Calculated properties

Calculations on the (100) surface of Fe3Ni2 [C2/m] (5.8 Å film) with DFT (PBE) yield a workfunction of 4.59 eV.
With HSE06 hybrid DFT, we obtain for TiGe2O6 [C2] (remark: doubtful: it includes the strain energy of another functional's geometry) a mixing energy relative to GeO2 and TiO2 in the P3221 structure of -3.405 meV atom⁻¹.
With DFT-LDA, we obtain for a sheet of MoSeTe [P3m1] (2 layers) (remark: doubtful) an electron affinity (EA) of 4.98 eV.
Calculations on the pyrite-type magnesium fluoride (001) surface (thickness t = 9.9 Å) with r2SCAN meta-GGA yield a γ_surf of 0.99 J/m2.